Crystal; Symmetry; System; Theory; Remark; Result; observed
BaTeO4; I41/a; -; r2SCANh; -; calculated band gap 4.14 eV; -
ordered Cd0.6Hg0.2Zn0.2Te; R3m; -; Stillinger-Weber (force field); -; B_0 45 GPa; -
ordered W0.5Mo0.5S2; P-6m2; Sb at the S position (next to 3 W), substitution level 1/16; rev-vdW-DF2; doubtful: it includes the strain energy of another functional's geometry; substitution energy 2.86 eV; -
AlCuSSe; R3m; Pt at the Cu position, x_Pt = 14.3%; r²SCAN; -; "lattice parameter a 3.844 angstrom; cell length c 19.02 angstrom; mean dopant-site bond length (CN = 3) 2.410 angstrom; change in cell volume per atom 0.501 %"; -
ordered In0.8Ga0.2P; R3m; (11-20) surface plane, slab thickness = 6.2 Å; GGA-PBE; -; E_vac − E_VBM 5.27 eV; -
InN5Sc2Y2; C2/m; -; GGA-PBE; -; lowest optical phonon frequency at Γ (imaginary shown as negative) 112.0 1/cm; -
Mg3Br4Cl2; -; sheet; GGA-PBEsol; -; average two-dimensional elastic modulus E_2D 34.69 N/m; -
AsGaInN; -; slab cut parallel to the (11-20) plane, ~7 Å thick, indexed on the ordered crystal's axes, outermost As replaced by P; HSEsol; -; E_vac − E_CBM 4.59 eV; -
hcp Co; P6_3/mmc; substitutional Fe, substitution level 1/36; r²SCAN; doubtful: it includes the strain energy of another functional's geometry; substitution energy 0.12 eV; -
GeIrNi; P4/nmm; -; vdW-DF2; doubtful: the average over energy may be far from the value at the Fermi level itself, and can even change the other way; density of states N(E) averaged over approximately E_F ± 0.4 eV 0.811 states/eV per atom; -
SeV; -; slab cut parallel to the (11-20) plane, with a thickness of about 7 Å; GGA-PBEsol; not the ground state; electron work function 4.38 eV; -
Cd3HgTe4; R3m; As substituting for Te (site 1 of 4), 1 in 16; GGA-PBE; -; substitution energy 1.38 eV; -
HfZrO4; Pban; neutral Hf vacancy, 24-atom cell, from the pure elements; MACE-MPA-0+D3(BJ) (machine-learned potential); -; E_form 16.56 eV; -
wurtzite AlAs; -; (10-10) surface plane, slab thickness = 6.9 Å; HSE06@PBE; -; E_vac − E_VBM 5.80 eV; AlAs (F-43m): ionisation energy 6 eV
Fe; -; (110) film, about 8 Å thick, with Ru for the outermost Fe; WC; -; "density of states N(E) averaged over approximately E_F ± 0.2 eV 1.313 states/eV per atom; spin polarization near E_F 2.34 %; maximum site-projected spin moment 2.490 μB"; -
WMoSe2STe; -; sheet; HSE06@PBE; -; calculated band gap 1.99 eV; -
Co3Pd2; -; (001) film, about 8 Å thick ({210} on the underlying cubic axes), with Ni for the outermost Pd; GGA-PBEsol; -; net magnetization 1.30 μ_B/atom; -
Co2Ru; -; slab cut parallel to the (100) plane, thickness ≈ 9 Å, indexed as {10-12} in the underlying hexagonal cell; GGA-PBEsol; -; "lattice parameter a 2.581 angstrom; b 5.914 angstrom; ⟨d_NN⟩ 2.408 angstrom; vertical distance between the top and bottom atoms 7.556 angstrom"; -
Al3As4Ga3Sb2; Cm; (010) surface plane, slab thickness = 12.5 Å; r²SCAN; -; γ_surf 0.78 J/m^2; -
InGaS3; R3c; -; LDA; doubtful: it includes the strain energy of another functional's geometry; enthalpy of formation -0.68 eV atom⁻¹; -
ε-Bi2O3; -; -; GGA-PBEsol; -; calculated band gap 2.20 eV; Bi2O3 (phase not stated): band gap 2.8 eV (n-type)
BiSb3Se2Te4; Cm; isolated sheet, layer count 2; PBE0@PBE; doubtful; E_vac − E_CBM 4.08 eV; -
ordered Sb2Se1.5Te1.5; C2/m; isolated sheet, 1-layer-thick film; rev-vdW-DF2; -; enthalpy of formation -0.13 eV atom⁻¹; -
GeN4Si2; P2_1/m; (010) surface plane, slab thickness = 4.4 Å; GGA-PBEsol; -; E_vac − E_CBM 5.31 eV; -
Co2NiSi6; P-3m1; neutral Co vacancy defect, supercell size: 36 atoms, reference: pure elements; GGA-PBE; -; E_form 2.58 eV; -
AlAs3In2; I-4m2; neutral As vacancy defect (next to 2 Al and 2 In), supercell size: 30 atoms, reference: pure elements; PBE+D3(BJ); doubtful: it includes the strain energy of another functional's geometry; E_form 3.16 eV; -
ordered W0.5Mo0.5N; P3m1; -; LDA; -; density of states N(E) averaged over approximately E_F ± 0.4 eV 0.371 states/eV per atom; -
Co2Ga3Hf3Zn; P-6; -; GGA-PBEsol; doubtful: the cell and its end members may not have kept one structure; ΔE_mix vs. P-62m HfCoGa and P-62m HfZnGa -48.72 meV/atom; -
STaTe; R3m; isolated sheet, 1-layer-thick film; rVV10; doubtful; electron work function 4.95 eV; -
SnGe2; P3m1; neutral Ge-on-Sn antisite (site 2 of 2), 24-atom cell, Ge-rich; GGA-PBE; -; E_form 0.13 eV; -
Al4Ni; R-3m; (10-11) surface plane, slab thickness = 4.9 Å; LDA; doubtful: it includes the strain energy of another functional's geometry; γ_surf 1.28 J/m^2; -
ordered Sn0.5Ge0.5Se0.5Te0.5; R3m; -; SevenNet-l3i5 (machine-learned potential); -; V/N 28.6 Å³ per atom; -